First-principles data

- diamond (carbon), complex of sulfur at a substitutional site and silicon at a substitutional site, charge state -1, total spin 1/2, point group approx. Cs: HSE06 total carbon spin population 0.74 electrons, total sulfur spin population 0.25 electrons, total silicon spin population 0.01 electrons
- monoclinic hafnium dioxide, complex of oxygen-site carbon and hafnium-site scandium, q = +2, S = 1/2, 3-fold coordinated O site with a mean Hf–O distance of 2.08 Å, approximate C1 symmetry: r2SCAN on HSE06 geometries total carbon spin population 0.53 electrons, total hafnium spin population 0.17 electrons, total oxygen spin population 0.29 electrons, total scandium spin population 0.00 electrons